DFT results

* a single H adatom on Cu(100): transition-state theory on PBEsol with r2SCAN+rVV10's prefactor (remark: the same calculation in r2SCAN+rVV10 missed its lab check on barriers) per-path rate constant for hopping in the lowest-barrier direction at 25 °C 2e+09 s⁻¹, per-path rate constant for hopping in the lowest-barrier direction at 100 °C 1.1e+10 s⁻¹, per-path rate constant for hopping in the lowest-barrier direction at 250 °C 7e+10 s⁻¹